At the PBEsol level, P substituting for As in Sc3AsS2 (P-3m1) (1 in 4) shows a D(E) averaged from about 0.4 eV below to about 0.4 eV above EF of 0.425 states/eV per atom.
According to PBEsol, tin replacing gallium (next to 8 Ga and 4 Mg) in tetragonal MgGa6Al (P4/mmm) (4.17% Sn-doped) has a D(E) averaged from about 0.4 eV below to about 0.4 eV above EF of 0.373 states/eV per atom.
According to HSE06, nickel replacing palladium in tetragonal CaPdPtGe2 (I-4m2) (1-in-5 replacement) has a D(E) averaged from about 0.4 eV below to about 0.4 eV above EF of 0.391 states/eV per atom.
According to HISS, tetragonal Sr2Cu4GeAs3 (P-4m2) has a D(E) averaged from about 0.4 eV below to about 0.4 eV above EF of 0.236 states/eV per atom.
At the r2SCAN+SOC level, a neutral missing lanthanum atom in tetragonal La2Ru3RhGe4 (P-4m2) (30-atom supercell) shows a D(E) averaged from about 0.4 eV below to about 0.4 eV above EF of 0.462 states/eV per atom.
At the PBEsol level, a neutral missing palladium atom (site 1 of 3) in monoclinic Sc6Pd5In (C2/m) (24-atom supercell) shows a D(E) averaged from about 0.4 eV below to about 0.4 eV above EF of 0.758 states/eV per atom.
According to vdW-DF3-opt2, monoclinic Y2NiGe6 (Pm) has a D(E) averaged from about 0.4 eV below to about 0.4 eV above EF of 0.289 states/eV per atom.
At the OFR2 level, neutral scandium on the yttrium site in trigonal YScPd (P31m) (27-atom supercell) shows a D(E) averaged from about 0.4 eV below to about 0.4 eV above EF of 1.057 states/eV per atom.